Within r2SCAN+rVV10 with HSE06 band edges, a vacancy on the potassium sublattice in K3PaSn2S6 (C2/m) (Wyckoff position 4g (0, 0.32, 0), chemical potential limit giving the lowest defect formation energy) is found to have an energy of formation for net charge +1 with the electron chemical potential at the VBM of 1.21 eV, an energy of formation for net charge 0 with the electron chemical potential at the VBM of 0.88 eV and an energy of formation for net charge -1 with the electron chemical potential at the VBM of 0.91 eV.
Within r2SCAN with HSE06 band edges, the zinc self-interstitial in Cd3ZnO4 (Pmn2_1) (remark: further charges may be stable) is found to have an ε(2+/1+) − Ev of 1.26 eV, an Ec − ε(2+/1+) of 0.05 eV, an ε(1+/0) − Ev of 1.29 eV and an Ec − ε(1+/0) of 0.01 eV.
Within r2SCAN+rVV10 with HSE06 band edges, silicon replacing phosphorus in Ba3Sn2P4 (P2_1/c) (4e position (0.47, 0.07, 0.28), grown under conditions most conducive to this defect) (remark: further charges may be stable) is found to have a ΔHf (EF = E_VBM + Eg/2) of 1.66 eV.
PbGe(PO4)2(1 1 1) (C2/c) (2 O termination above Pb, from the bulk band edges) was studied in HSE06, where its EA equals 3.05 eV.
A (1 0 0) slab of gugiaite (Ca2BeSi2O7) (CaO termination above SiO, from the bulk band edges) was studied in r2SCAN, where its EA equals -0.95 eV.
The (102) surface of SrAgTeF (P4/nmm) (ending in AgF over Te, from the bulk band edges) was studied in r2SCAN, where its IP equals 4.37 eV.
Within r2SCAN with HSE06 band edges, karrooite (MgTi2O5) (remark: only lower bounds) is found to have a p-type pinning energy E_pin(p) − E_VBM of 2.40 eV and an n-type doping limit (E_CBM − EF) of 0.01 eV.
The (0001) surface of CaNi3 (R-3m) (ending in half a plane of Ni over Ca) was studied in r2SCAN, where its WF equals 2.74 eV.
Within r2SCAN, a neutral vacancy on the boron sublattice in Ta2B (I4/mcm) (boron-rich environment) (remark: Another defect let the crystal relax to a form that is 9 meV per atom lower, so the crystal may be unstable, though in a metal so small a gain may come from the sampling of k-points) is found to have a formation energy of 3.56 eV.
Within r2SCAN, a (0 0 1) slab of Cu3V2O9(O2) (C2/m) (half a plane of O termination above 2 O, V and O, from the bulk band edges) is found to have an IP of 7.13 eV.
Within r2SCAN, Rb5Ge2O6 (C2/c) is found to have a V/N of 22.8 Å^3/atom.
Within HSE06, zinc replacing gallium neighboring nitrogen replacing oxygen in β-Ga2O3 (remark: the host may rearrange around N_O–Zn_Ga(+4)) is found to have a M_tot (q = +4) of 0 μB.